Simulation summary

CrNaCs₂F₆ in No. 225, (1 1 0)-oriented surface, slab thickness = 12.2 Å; LDA+U; electron affinity 2.83 eV
LaAuAl in Imm2; r²SCAN; lattice constant a 4.649 Å; lattice constant b 7.717 Å; lattice constant c 7.917 Å
BaAu3Si in I4mm; MGGAC; density of states within about 0.4 eV of the Fermi level 0.391 states/eV per atom
Sc4Al4SO11 in P1, far pair; RS-DDH; calculated widest gap near the Fermi level 6.120 eV; calculated gap between filled and empty levels 6.120 eV
MoCo4Pt in F-43m, Fe substituting for Mo, 1 in 4; r²SCAN (remark: doubtful); density of states within about 0.4 eV of the Fermi level 1.012 states/eV per atom; spin polarisation near the Fermi level -53.43 %; net spin moment of the cell 29.63 μB; largest spin moment on one atom 3.141 μB
LaScGa2 in Fm-3m, (110) surface, 7.5 Å film; PET-OMat-S (machine-learned potential); surface energy 0.91 J/m2
Cr₂NbSe₆ in No. 12, Vac_Se× (next to 3 Cr), supercell of 27 atoms; r2SCAN+rVV10; density of states within about 0.4 eV of the Fermi level 0.299 states/eV per atom; spin polarisation near the Fermi level 57.56 %; net spin moment of the cell 16.63 μB; largest spin moment on one atom 2.908 μB
CdRb₂Cl₂Br₂ in No. 139; LDA; hole mass (harmonic mean over directions) 1.673 m_e; shear modulus (Hill average) 8.03 GPa; Young's modulus (Hill average) 21.72 GPa; elastic constant C11 50.43 GPa; elastic constant C12 10.73 GPa